Simulation summary

With r2SCAN+rVV10, we obtain for Bi8Te3 (#166) a per-axis rms displacement of Bi atoms from equilibrium at 298 K of 0.123 Å and a per-axis rms displacement of Te atoms from equilibrium at 298 K of 0.108 Å.
With r2SCAN+rVV10, we obtain for BiSbS3 (#62) a per-axis rms displacement of Bi atoms from equilibrium at 298 K of 0.133 Å, a per-axis rms displacement of Sb atoms from equilibrium at 298 K of 0.133 Å and a per-axis rms displacement of S atoms from equilibrium at 298 K of 0.131 Å.
With r²SCAN, we obtain for Pr2SiO4CN2 (#2) a per-axis rms displacement of Pr atoms from equilibrium at 298 K of 0.074 Å, a per-axis rms displacement of Si atoms from equilibrium at 298 K of 0.068 Å, a per-axis rms displacement of C atoms from equilibrium at 298 K of 0.096 Å, a per-axis rms displacement of O atoms from equilibrium at 298 K of 0.088 Å and a per-axis rms displacement of N atoms from equilibrium at 298 K of 0.114 Å.
With r²SCAN, we obtain for Sn2Pd2NbSc (#31) a per-axis rms displacement of Sc atoms from equilibrium at 298 K of 0.076 Å, a per-axis rms displacement of Nb atoms from equilibrium at 298 K of 0.066 Å, a per-axis rms displacement of Pd atoms from equilibrium at 298 K of 0.071 Å and a per-axis rms displacement of Sn atoms from equilibrium at 298 K of 0.072 Å.
Calculations on sodium bromate (NaBrO3) (#198) with r²SCAN yield a per-axis rms displacement of Na atoms from equilibrium at 298 K of 0.135 Å, a per-axis rms displacement of Br atoms from equilibrium at 298 K of 0.105 Å and a per-axis rms displacement of O atoms from equilibrium at 298 K of 0.140 Å.
With r2SCAN+rVV10, we obtain for Ac2GeCl2 (P-3m1) a per-axis rms displacement of Ac atoms from equilibrium at 298 K of 0.090 Å, a per-axis rms displacement of Ge atoms from equilibrium at 298 K of 0.089 Å and a per-axis rms displacement of Cl atoms from equilibrium at 298 K of 0.112 Å.
With r2SCAN+U, we obtain for K2NiF4-type NiRb2F4 a per-axis rms displacement of Rb atoms from equilibrium at 298 K of 0.114 Å, a per-axis rms displacement of Ni atoms from equilibrium at 298 K of 0.085 Å and a per-axis rms displacement of F atoms from equilibrium at 298 K of 0.114 Å.